Crystal  Case  Theory  Remark  Result
the reaction BHF2* → BHF* + F* on Pt(111)  -  r²SCAN+rVV10//rev-vdW-DF2  not checked against measurements  reaction energy (each species adsorbed separately) 1.08 eV
SiF$_{2}$(ads) → SiF(ads) + F(ads) on clean Si-terminated ZrSi$_{2}$(021), axes c < a < b  -  rev-vdW-DF2  not checked against measurements  reaction energy (each species adsorbed separately) -0.26 eV
the reaction N2H4* → NH2NH* + H* on Ir(111) precovered with 1.9 (Cp) per nm²  1.61 nm² cell  rev-vdW-DF2  not checked against measurements; the layer has a lower arrangement that the search missed  reaction energy (each species adsorbed separately) -0.22 eV
amorphous Zn2SiO4  reaction Si-O + HCl → Si-Cl + H-O of one molecule with one Si-O bond, at one 1.63 Å bond picked as typical, with the attacked Si bonded to 4 O, and the leaving O to 1 Si and 2 Zn at angles of 122° and 129° to the bond  PBE0-D3(BJ) on r²SCAN+rVV10 geometries  the same calculation in r2SCAN+rVV10 missed its lab check on reaction energies; a learned potential made the glass; other bonds change too; the search is unsure in glasses with a metal; the molecule falls apart with no barrier  reaction energy (from the free gas and the empty glass, negative if favourable) 1.61 eV
dried amorphous SiO2, with strained, exposed Si and 1.4 free OH per nm²  reaction O-H* + InMe3 → O-InMe2* + CH4 (first ligand exchange), simulation box cross-sectional area: 1.45 nm2  HSE06-D3(BJ)//r²SCAN+rVV10 with a ωB97M-V cluster correction  not checked against measurements; one patch of a glass that a learned potential made  reaction energy (from the separated reactants to the separated products) -1.72 eV; reaction energy (from the separated reactants to the adsorbed products, before desorption) -1.87 eV; desorption energy of the gaseous product 0.15 eV
surface step dmap* + H$_{2}$O$_{2}$* → Hdmap* + OOH* over the (111) facet of Cu  Hdmap: 1-dimethylamino-2-propanol, dmap: 1-dimethylamino-2-propoxide  rev-vdW-DF2  not checked against measurements  reaction energy (each species adsorbed separately) 0.19 eV
the reaction CH3CHCH2* → CH3CCH2* + H* on Al/Cu-terminated θ-CuAl2(101)  -  RPBE//rev-vdW-DF2  not checked against measurements  reaction energy (each species adsorbed separately) -0.10 eV
the reaction Ni(tmeda)(C2H5)Cl* → Ni(tmeda)Cl* + C2H5* on Ni(111)  tmeda: tetramethylethylenediamine  RPBE//rev-vdW-DF2  this method puts whole depositions too far uphill  reaction energy (each species adsorbed separately) -1.06 eV
COH(a) → CO(a) + H(a) on the Al-terminated (100) face of NiAl  -  rev-vdW-DF2  not checked against measurements  reaction energy (each species adsorbed separately) -1.31 eV
TiSi$_{2}$(131) surface step Ti(CH$_{3}$)Cl(ad) → Ti(CH$_{3}$)(ad) + Cl(ad) (Strukturbericht C54, Si/Ti-terminated, cell edges a < b < c)  -  RPBE//rev-vdW-DF2  this method puts whole depositions too far uphill  reaction energy (each species adsorbed separately) 0.96 eV
elementary step *N$_{2}$O → *N$_{2}$ + *O on Rh(111) in the presence of 1.9 adsorbed MeCp per nm²  slab area 1.57 × 10⁻¹⁴ cm² per cell  rev-vdW-DF2  not checked against measurements  reaction energy (each species adsorbed separately) -2.31 eV
β-Si$_{3}$N$_{4}$(0001) functionalized with 6.0 NH$_{2}$ and 6.0 NH per square nanometer  reaction N-Si(NCO)3* + NH3 → N-Si(NCO)2(NH2)* + HNCO (co-reactant's ligand exchange; following N-H* + Si(NCO)4 → N-Si(NCO)3* + HNCO; the grafted Si is bonded to one NH of the surface), simulation box cross-sectional area: 1.50 nm2  HSE06-D3(BJ)//r²SCAN+rVV10  not checked against measurements; other bonds change too  reaction energy (from the separated reactants to the separated products) 0.41 eV
Hf$_{2}$Si$_{2}$O$_{5}$N$_{2}$ (amorphous)  reaction Hf-O + HBr → Hf-Br + H-O of one molecule with one Hf-O bond, attack at Hf bearing 5 O and 2 N, one 2.09 Å bond chosen as representative, leaving O attached to 3 Hf with its other bonds 99° and 132° from it  PBE0-D3(BJ) on r²SCAN+rVV10 geometries  the same calculation in r2SCAN+rVV10 missed its lab check on reaction energies; a learned potential made the glass; other bonds change too; the search is unsure in glasses with a metal; the molecule splits at another bond first; the attacked bond doesn't fully break  reaction energy (from the free gas and the empty glass, negative if favourable) 1.46 eV
CH$_{3}$OH* → CH$_{3}$O* + H* on Mo(110) precovered with 12.5 CO/nm²  slab area 1.12 × 10⁻¹⁴ cm² per cell  r²SCAN+rVV10//rev-vdW-DF2  not checked against measurements  reaction energy (each species adsorbed separately) -1.31 eV
the reaction Mo(N(CH3)2)2* → Mo(N(CH3)2)* + N(CH3)2* on Mo/Si-terminated tetragonal MoSi2(110)  -  RPBE//rev-vdW-DF2  this method puts whole depositions too far uphill  reaction energy (each species adsorbed separately) 0.45 eV
the reaction SiH3CH3* → CH3* + SiH3* on Co/Si-terminated CoSi(100) precovered with 20.5 Co per nm²  1.17 nm² cell  optB88-vdW//rev-vdW-DF2  not checked against measurements; a pose with a barely broken bond is lower; an adsorbed state may be short-lived; it may split as it lands  reaction energy (each species adsorbed separately) -0.34 eV